First-principles data

Crystal, Symmetry, Case, Method, Remark, Static relative permittivity, measured
cubic aluminium phosphide, -, +4.5% [110]/[001] shear strain, PBEsol, -, 10.6, unstrained AlP (F-43m): static permittivity = 9.8 (300 K)
ZnAl4As4S, R3m, -, PBEsol, -, 11.4, -
CsKRb2Mg4P4, I4mm, -, r2SCAN, -, 10.3, -
Ba2AlGa3Se8, Pm, -, r2SCAN, -, 8.9, -
YScInN3, Imm2, -, PBEsol, -, 53.0, -
Mg2GaBiO6, R3, ε_biax = -1.5% in the (10-10) plane, r2SCAN, -, 12.6, -
Sn3AsO4F3, R3, -, PBEsol, -, 18.2, -
LiTiPtAl, F-43m, -, PBEsol, -, 29.4, -
LuGe2NbO8, I-4, -, PBEsol, -, 23.5, -
FrTl2NbS4, I-42m, -0.8% [110] uniaxial strain, PBEsol, -, 15.1, -
BeCuGaTe3, Cm, -, PBEsol, doubtful, 13.0, -
BaAl2PbO6, R-3, -, PBEsol, -, 11.4, -
KVOBr3Cl, P1, -, r2SCAN, doubtful, 7.1, -
LiLuRuH6, F-43m, -, r2SCAN, -, 13.2, -
ordered Rb0.5K0.5Br, R-3m, -, PBEsol, -, 5.3, -
InAl3P3As, Pmm2, +1.5% biaxial strain in the (001) plane, r2SCAN, -, 10.5, -